* Cu2Se2SiTe2Zn (No. 42), -2% uniaxial strain parallel to [001]: GGA-PBEsol lowest zone-center optical phonon frequency (negative if imaginary) 49.36 cm^-1
* Ba3FGaO4 (No. 140): GGA-PBEsol lowest zone-center optical phonon frequency (negative if imaginary) 37.26 cm^-1, average high-frequency dielectric constant 3.981, direction-averaged n(0) 1.995, Δn (ne − no) 0.008
* CoRe2Zn (No. 99), in the Mn2CoZn lattice: HSE lowest zone-center optical phonon frequency (negative if imaginary) 77.56 cm^-1
* SrAgSn (P63/mmc): MACE-MPA-0 (machine-learned potential) lowest zone-center optical phonon frequency (negative if imaginary) 23.87 cm^-1
* Ag2AuIn (No. 123): HSE lowest zone-center optical phonon frequency (negative if imaginary) 71.77 cm^-1
* titanium disulphide (No. 136): PET-OMAD-S (machine-learned potential) lowest zone-center optical phonon frequency (negative if imaginary) 54.13 cm^-1
* AlMoPtW (No. 216), in the WMoNiAl lattice: GGA-PBEsol lowest zone-center optical phonon frequency (negative if imaginary) 158.7 cm^-1
* manganese(II) metasilicate (No. 51), in the CuSiO3 lattice: rVV10 lowest zone-center optical phonon frequency (negative if imaginary) -59.86 cm^-1